Calculated properties

* Bi4GeS7 (0001) surface (space group P-3m1, trigonal): r2SCAN+rVV10 specific surface energy 0.14 J m⁻²
* Nb4Mo10P7S14 (space group P-6, hexagonal): r2SCAN+rVV10 formation energy per atom -0.96 eV atom⁻¹
* Na2MgO2 (space group Immm, orthorhombic): HSE06 calculated min. direct gap 2.52 eV
* barium aluminum tantalate (space group R-3m, rhombohedral): HSE06 formation energy per atom -3.07 eV atom⁻¹
* Ni5Sn (space group C2/m, monoclinic): r2SCAN (remark: the magnetic order is undecided) maximum local magnetic moment 0.50 Bohr magnetons, spontaneous magnetization 0.28 T, magnitude of the spin polarisation P at the Fermi energy 61 %, energetic preference for ferromagnetism over the lowest-lying alternative ordering 3 meV per magnetic atom
* InTh2N3 (space group P3m1): r2SCAN mean atomic volume 19.9 Å³ per atom
* CsTaS2 (space group P63/mmc): r2SCAN+rVV10 total magnetic moment per atom 0.00 μB per atom
* Ba18Y11BiMo6O54 (space group P-1): r2SCAN, without spin-orbit coupling, averaged at 300 K, over all directions (remark: or more) ⟨mh*⟩ 50.00 mₑ
* chalcopyrite copper indium sulfide (110) surface: r2SCAN VBM depth below vacuum 5.19 eV [experiment: CuInS2 (I-42d): ionisation energy = 5.05 eV]
* C40 niobium disilicide (10-10) surface: r2SCAN WF 3.95 eV [experiment: NbSi2 (P6222): work function = 4.18 eV (298 K)]
* Ca4NiHf3O12 (space group P-1): r2SCAN+U elastic shear modulus 98 GPa, Young modulus 247 GPa
* TiPt6Sn (space group R-3m, rhombohedral): r2SCAN elastic shear modulus 80 GPa, Young modulus 215 GPa
* Pt2Al2Si (space group P-3m1): r2SCAN formation energy per atom -0.81 eV atom⁻¹
* o-MgB12C2 (101) surface: r2SCAN+rVV10 (remark: about 0.6 eV less on a face of like energy) semi-local DFT electron affinity (EA) 3.54 eV, ionization potential (semilocal DFT) 5.92 eV
* Li4Sr2YAlSiN6 (space group Cm): r2SCAN mean atomic volume 12.8 Å³ per atom
* Li3SrMnN3 (space group R-3): r2SCAN elastic shear modulus 65 GPa, Young modulus 155 GPa
* Ag3PTe4 (space group Pmn21, orthorhombic): a search for surface states (r2SCAN+rVV10) (remark: a narrow gap among heavy atoms, without spin-orbit coupling) calculated in-gap extent of unoccupied surface states below the bulk CBM 0.00 eV, calculated intrusion of filled surface bands into the bulk gap 0.00 eV, calculated total in-gap energy width of surface states 0.00 eV
* InSnNb2S4 (space group Pmm2, orthorhombic): r2SCAN+rVV10 formation energy per atom -1.04 eV atom⁻¹
* RbCr3O5 (10-1) surface (space group P21/m, monoclinic): r2SCAN molecular H2 adsorption energy (DFT, r2SCAN) -0.19 eV
* β-molybdenum diboride (10-11) surface (space group R-3m, rhombohedral): r2SCAN specific surface energy 2.86 J m⁻²
* Na6SrBr8 (space group Fm-3m, cubic): r2SCAN+rVV10 crystal density 3.42 g cm⁻³, signed distance to the hull of all other phases (positive above) 24 meV atom⁻¹, cohesive energy per atom 3.27 eV atom⁻¹
* Al2CO (space group Pna21), (121) surface: r2SCAN specific surface energy 1.97 J m⁻²
* CuZnSc2GaO6 (space group P2/m, monoclinic): HSE06 calculated energy band gap 2.97 eV
* Ti2Ta2AlC3 (space group P63/mmc, hexagonal): r2SCAN elastic shear modulus 165 GPa, Young modulus 397 GPa